Simulation summary

* TaPd6Te (space group P4/mmm, No. 123): MS0 density of states within about 0.4 eV of the Fermi energy 0.521 states/eV per atom
* Hf3ZrP4 (space group P3m1, No. 156), Vac_P^× (site 2 of 4), 32-atom cell: DFT (r2SCAN) density of states within about 0.4 eV of the Fermi energy 0.330 states/eV per atom
* Zr3IrN (space group Cmcm, No. 63): SG4 density of states within about 0.4 eV of the Fermi energy 0.610 states/eV per atom
* Pd8AuSn2 (space group Immm, No. 71): DFT (r2SCAN) density of states within about 0.4 eV of the Fermi energy 0.399 states/eV per atom
* VPd6In (space group P4/mmm, No. 123), Mo_V, 1 in 4: TM density of states within about 0.4 eV of the Fermi energy 0.618 states/eV per atom, spin polarisation of the electronic states near the Fermi level 31.03 %, total spin moment per cell 3.62 μB, largest on-site spin moment 1.293 μB
* Hf2Ir2CoNiGa2 (space group P-4m2, No. 115): DFT (PBEsol) density of states within about 0.4 eV of the Fermi energy 0.536 states/eV per atom, spin polarisation of the electronic states near the Fermi level 8.75 %, largest on-site spin moment 1.027 μB
* Pt5Ni3 (space group P4/mmm, No. 123): DFT (PBEsol) density of states within about 0.4 eV of the Fermi energy 1.468 states/eV per atom, spin polarisation of the electronic states near the Fermi level -30.54 %, isotropic shear modulus μ (Hill approximation) 98.93 GPa, Young's modulus (Voigt–Reuss–Hill average) 263.1 GPa, elastic constant C11 424.3 GPa, elastic constant C12 167.0 GPa
* CuInSn (space group F-43m), Ga substituting for In, 12.5% Ga: hybrid DFT (HSE06) (remark: doubtful) density of states within about 0.4 eV of the Fermi energy 0.263 states/eV per atom
* MnFe3Ni3 (space group R3m): r²SCAN+rVV10 density of states within about 0.4 eV of the Fermi energy 0.871 states/eV per atom, spin polarisation of the electronic states near the Fermi level -62.07 %, largest on-site spin moment 3.361 μB
* La3CuN3 (space group P4/mmm, No. 123), H_i^×, 28-atom cell: HISS density of states within about 0.4 eV of the Fermi energy 0.157 states/eV per atom
* InAlPSb (space group P3m1, No. 156), Sb_P^×, 36-atom cell: MS-B86bl density of states within about 0.4 eV of the Fermi energy 0.073 states/eV per atom
* Hf2Zr2Zn2In5 (space group Pm, No. 6): hybrid DFT (HSE06) density of states within about 0.4 eV of the Fermi energy 0.294 states/eV per atom, mixing enthalpy with respect to P2/m Zr4Zn2In5 and P2/m Hf4Zn2In5 -0.259 meV/atom